First-principles data

We ran PBE+D3(BJ) on trigonal Cd7 Mg1 O8 [P3m1, trigonal] (remark: doubtful: it includes the strain energy of another functional's geometry) and found that its formation energy is -1.25 eV/atom.

When trigonal Al2 C2 Hf3 Ti1 [P3m1, trigonal] is calculated with PET-MAD-S 1.6 (machine-learned potential), the volume is 15.8 Å³/atom.